Simulation summary

Formula; System; Theory; Remark; ΔRA relative to the clean boundary [fΩ m²]; Specific resistance [fΩ m²]; Mean electron reflection probability [%]; Landauer conductance divided by cross-sectional area [×10¹⁵ S/m²]
Cu at the Σ5 (310)[001] symmetric tilt grain boundary in fcc Ir; substituting for Ir, 1.07 solute atoms per nm²; PBEsol+SOC + Landauer transport; "the same calculation in r2SCAN missed its lab check on pure metals' clean boundaries; may not be converged"; -0.017; 0.809; 61.2; 0.7568
fcc Cu Σ3(112)[1-10] symmetric tilt GB with W solute; occupying Cu lattice sites, 3.19 solutes per nm²; r2SCAN + Landauer transport; "this method missed its lab check on pure metals' clean boundaries; may not be converged"; 1.02; 1.13; 56.0; 0.4965
Ag at the symmetric tilt GB in hcp Ru with boundary plane (11-23) and tilt axis [1-100]; occupying Ru lattice sites, 1.21 solutes per nm²; PBEsol + Landauer transport; "the same calculation in r2SCAN missed its lab check on pure metals' clean boundaries; may not be converged"; 0.020; 0.668; 53.6; 0.8027
Ti at the Σ3 (111)[1-10] symmetric tilt grain boundary in bcc W; substituting for W, 2.87 solute atoms per nm²; PBEsol+SOC + Landauer transport; "the same calculation in r2SCAN missed its lab check on pure metals' clean boundaries; the solute hardly binds there; the solute's site lies off the boundary plane; the functionals differ widely on the added resistance; may not be converged"; 0.15; 1.59; 55.8; 0.3505